Computed values

Within DFT-r2SCAN, ordered Sr<sub>0.5</sub>Ca<sub>0.5</sub>RhN (P-4m2, #115) is found to have a states at the Fermi level per eV per atom of its element (Sr 4d) of 0.19, a states at the Fermi level per eV per atom of its element (Ca 3d) of 0.16, a states at the Fermi level per eV per atom of its element (Rh 4d) of 0.60 and a states at the Fermi level per eV per atom of its element (N 2p) of 0.28.

RuY<sub>2</sub>GeSi (C2/m, #12) was studied in DFT-r2SCAN, where its quadrupole coupling size (Ge) equals 46.3 MHz, its highest NQR line (Ge) equals 7.60 MHz, its field gradient Vzz (Si) equals -3.25 ×10²¹ V/m² and its field gradient's asymmetry (Si) equals 0.83.

Within r²SCAN+rVV10, LaSe<sub>2</sub>I<sub>2</sub> (P-1, #2) is found to have a volume of 41.7 Å³ per atom.

Within r²SCAN + spin-orbit coupling, RuSr<sub>2</sub>H<sub>6</sub> (Fm-3m, #225) is found to have a r2SCAN gap with the coupling of 2.49 eV.

Within DFT-r2SCAN, CrAlCu<sub>2</sub>O<sub>4</sub> (P-3m1, #164) is found to have a mean spins with what they induce (Cr) of 2.92 μB.

Within DFT-r2SCAN, Sr2Sn3Ge (Imm2) is found to have a nearest neighbours (Sn–Ge) of 2.72 Å, a nearest neighbours (Sn–Sn) of 2.84 Å and a nearest neighbours (Sr–Ge) of 3.48 Å.

Within r²SCAN shifted to the HSE06 gap, Rb<sub>2</sub>BiWO<sub>8</sub>P (Ibca, #73) is found to have a refractive index at long wavelengths of 1.79, an electronic permittivity of 3.19, a refractive index at 589 nm of 1.82, a birefringence at long wavelengths of 0.033, a birefringence at 589 nm of 0.035 and a Abbe number of 37.

Within r²SCAN+rVV10, Bi<sub>4</sub>Pd<sub>3</sub>Sr<sub>2</sub> (I4/mmm, #139) is found to have an interband ε2 (0.5 eV) of 62, an interband ε2 (0.75 eV) of 45, an interband ε2 (1 eV) of 34, an interband ε2 (1.25 eV) of 28, an interband ε2 (1.5 eV) of 18 and an interband ε2 (2 eV) of 8.8.

Within DFT-r2SCAN, RhSe (R3m) is found to have a states at the Fermi level of 0.47 per eV per atom.

AgPd<sub>5</sub>P (P4/mmm, #123) was studied in DFT-r2SCAN, where its shear modulus equals 49.2 GPa, its Young's modulus equals 134 GPa, its Poisson ratio equals 0.36, its density equals 10.4 g/cm³, its hydrostatic bulk modulus equals 165 GPa and its universal anisotropy index equals 0.73.

Within r²SCAN+U, MgTiWP<sub>3</sub>O<sub>12</sub> (Cc, #9) is found to have a bulk modulus of 131 GPa.

Within r²SCAN+rVV10 shifted to the HSE06 gap, CdZnTe2 (P3m1) is found to have a theoretical onset above band gap of 0.10 eV, an onset of direct absorption at 10 per μm of 3.13 eV, a direct absorption at 589 nm of 2.7 per μm and an efficiency of an ideal solar cell 0.5 μm thick by direct absorption of 25.0 %.

C<sub>12</sub>H<sub>14</sub>Cl<sub>2</sub>N<sub>2</sub>Sn (P2<sub>1</sub>/c, #14) was studied in r²SCAN+rVV10, where its mean Bader charge (N) equals -1.37 e, its mean Bader charge (H) equals 0.08 e, its mean Bader charge (Sn) equals 1.90 e, its mean Bader charge (C) equals 0.10 e and its mean Bader charge (Cl) equals -0.72 e.

SrLaMg2Ni (P4/mmm) was studied in DFT-r2SCAN, where its plasma frequency equals 3.30 eV, its rms Fermi velocity equals 4.89 ×10⁵ m/s, its resistivity times mean free path equals 23.4 ×10⁻¹⁶ Ω m², its lowest plasma frequency equals 2.87 eV, its highest plasma frequency equals 4.03 eV and its resistivity times mean free path along best axis equals 16.0 ×10⁻¹⁶ Ω m².

Within DFT-r2SCAN, Pd<sub>4</sub>MoV (Pmmm, #47) is found to have a mean Bader charge (V) of 1.14 e, a mean Bader charge (Mo) of 0.87 e and a mean Bader charge (Pd) of -0.50 e.

Within DFT-r2SCAN, Zn<sub>2</sub>Au<sub>4</sub>Cu<sub>3</sub> (C2/m, #12) is found to have a field gradient Vzz (Zn) of 2.10 ×10²¹ V/m², a field gradient's asymmetry (Zn) of 0.20, a quadrupole coupling size (Zn) of 6.19 MHz and a highest NQR line (Zn) of 1.84 MHz.

Within r²SCAN+U, K<sub>2</sub>MnP<sub>2</sub>O<sub>8</sub> (P-3, #147) is found to have an electron density of states mass of 25 m_e, an effective density of conduction states at 300 K of 3.2e+21 per cm³, a distance to the next conduction band of its spin of 0.00 eV, a distance to the conduction bottom of the other spin of 0.82 eV, a hole mass of 18 m_e and a hole density of states mass of 21 m_e.

Within r²SCAN+rVV10, Sr<sub>4</sub>SiAs<sub>4</sub> (P4<sub>2</sub>/nmc, #137) is found to have a mean Bader charge (Sr) of 1.43 e, a mean Bader charge (Si) of 0.87 e and a mean Bader charge (As) of -1.64 e.

PdScGe (Pnma, #62) was studied in DFT-r2SCAN, where its mean Bader basin volume (Sc) equals 11.3 Å³, its mean Bader basin volume (Pd) equals 20.8 Å³ and its mean Bader basin volume (Ge) equals 19.7 Å³.

Cr<sub>3</sub>Mo<sub>3</sub>Ge<sub>2</sub> (Pmm2, #25) was studied in DFT-r2SCAN, where its resistivity times mean free path along worst axis equals 14.2 ×10⁻¹⁶ Ω m² and its spin polarisation of current equals 7 %.

TlFeCl<sub>3</sub> (thallium iron trichloride) (C2/c, #15) was studied in r²SCAN+U+rVV10, where its magnetic moment equals 0.00 μB per atom.

Within DFT-r2SCAN, Bi<sub>2</sub>PrO<sub>4</sub>I (P4/mmm, #123) (remark: 4f levels left out) is found to have a gap slope with pressure of 93.1 meV/GPa, a theoretical gap slope with log volume of -5.73 eV and a hydrostatic bulk modulus of 61.6 GPa.

PbMoCl6 (C2/c) was studied in r²SCAN+U+rVV10, where its Neel temperature equals 7.3 K, its mean field temperature equals 10 K, its Curie Weiss temperature equals 3.1 K, its magnon bandwidth equals 4.2 meV, its fastest magnon speed equals 1.1 km/s and its slowest magnon speed equals 0.65 km/s.

Bi<sub>2</sub>Sr<sub>4</sub>N (I4/mmm, #139) was studied in r²SCAN+rVV10, where its quadrupole coupling size (N) equals 0.526 MHz and its highest NQR line (N) equals 0.394 MHz.

Within DFT-r2SCAN, Sc3Ni7P4 (C2/m) is found to have a shear modulus of 97.2 GPa, a Young's modulus of 246 GPa, a Poisson ratio of 0.27, a density of 6.29 g/cm³, a hydrostatic bulk modulus of 175 GPa and a universal anisotropy index of 0.08.

Within r²SCAN shifted to the HSE06 gap, AmLiCl<sub>4</sub> (I4<sub>1</sub>/a, #88) is found to have a refractive index at 589 nm (across c) of 1.82 and a refractive index at 589 nm (along c) of 1.88.

Within r²SCAN+rVV10, Bi<sub>3</sub>Ca<sub>6</sub>P (P2<sub>1</sub>/c, #14) is found to have a field gradient Vzz (P) of 1.50 ×10²¹ V/m² and a field gradient's asymmetry (P) of 0.99.

alluaudite-like NaCo₃(HPO₄)₂(PO₄) was studied in r²SCAN+U, where its bulk over shear modulus equals 2.30, its longitudinal sound speed equals 6.88 km/s, its transverse sound speed equals 3.61 km/s, its mean sound speed equals 4.04 km/s, its Debye temperature equals 554 K and its minimum lattice thermal conductivity equals 1.7 W/(m K).

Zn<sub>2</sub>Ni<sub>3</sub>Mn (P4/mmm, #123) was studied in DFT-r2SCAN, where its states at the Fermi level per eV per atom of its element (Mn 3d) equals 0.25, its states at the Fermi level per eV per atom of its element (Ni 3d) equals 0.37 and its states at the Fermi level per eV per atom of its element (Zn 3d) equals 0.009.

Sc2Pd2Ge (C2/c) was studied in DFT-r2SCAN, where its volume equals 17.6 Å³ per atom.

Within r²SCAN+rVV10, Ga<sub>2</sub>TeS<sub>2</sub> (Cc, #9) is found to have a mean Bader basin volume (Ga) of 14.4 Å³, a mean Bader basin volume (Te) of 37.8 Å³ and a mean Bader basin volume (S) of 30.1 Å³.

MnMg<sub>2</sub>I<sub>6</sub> (P-31m, #162) was studied in r²SCAN+U+rVV10, where its hole mass (in the ab plane) equals 2.6 m_e and its hole mass (along c) equals 2.9 m_e.